r2SCAN and r2SCAN+rVV10 predicts that rhombohedral InSbTe3 in R3m has a static dielectric constant ε0 of 71.5.
r2SCAN and r2SCAN+rVV10 gives triclinic zinc hexafluoroantimonate (ZnSb2F12) in P-1 a static dielectric constant ε0 of 5.0.
r²SCAN predicts that tetragonal Au2SrS4 in I41/a has a static dielectric constant ε0 of 11.0.
r2SCAN and r2SCAN+rVV10 predicts that α-lanthanum sulfide has a static dielectric constant ε0 of 18.5. As measured, La2S3 (phase not stated) has a static permittivity of 19.6 (at 1 kHz).
r2SCAN and HSE06 gives BaRu2O6 in Pbam a static dielectric constant ε0 of 43.5.
r2SCAN and HSE06 predicts that orthorhombic IrSc2BiO8 in Cmmm has a static dielectric constant ε0 of 21.3.
r²SCAN predicts that hexagonal CuDy3GeS7 in P63 has a static dielectric constant ε0 of 15.1.
r²SCAN predicts that hexagonal lithium arsenide (Li3As) in P63/mmc has a static dielectric constant ε0 of 11.2.
r²SCAN gives trigonal Ce2N2Se in P-3m1 a static dielectric constant ε0 of 33.0.
r2SCAN and r2SCAN+rVV10 gives BiCO3 in R-3m a static dielectric constant ε0 of 52.9.
r2SCAN and r2SCAN+rVV10 predicts that monoclinic Cs3BS3 in P21/c has a static dielectric constant ε0 of 7.3.
r2SCAN and r2SCAN+rVV10 predicts that triclinic barium hexafluoroarsenate (Ba(AsF6)2) in P1 has a static dielectric constant ε0 of 4.5.
r²SCAN predicts that molybdomenite (lead selenite) has a static dielectric constant ε0 of 30.1.
r2SCAN+U and HSE06 gives triclinic VCr2ZnO6 in P1 a static dielectric constant ε0 of 15.0.
r2SCAN and HSE06 gives trigonal CsK2YbP2O8 in P-3m1 a static dielectric constant ε0 of 8.4.
r²SCAN gives KCu2VS4 in Ama2 a static dielectric constant ε0 of 10.5.